DFT results

Calculations on the band of the O-H stretch of OH bonded to Si (one mode per cell) at the reacting site after the step O-H* + (O)2Hf(C5H5)(NMe2)* → (O)3Hf(C5H5)* + HNMe2 (earlier: HfCp(NMe2)3 binds at O-H and loses NMe2 as HNMe2, then the grafted group loses NMe2 as HNMe2 to another O-H) on a-SiO2 with 4.1 surface OH sites per nm² (1.5 nm² per periodic cell) with r²SCAN+rVV10 (remark: not checked against measurements; one small patch, and a learned potential made the glass; the product may have lower forms) yield an infrared intensity (per cell, field normal to the surface) of 0.4 km/mol.
Calculations on the band of the symmetric Mo-C stretch of CH3 bonded to three Mo (mixed with the rock of CH3 bonded to three Mo; one mode per cell) at the reacting site before the step Me* → CH2* + H* (earlier: Me is adsorbed alone) on pristine Mo(110) slab (1.1 nm² per periodic cell) with rev-vdW-DF2 (remark: not checked against measurements) yield an infrared intensity (per cell, field normal to the surface) of 0.1 km/mol.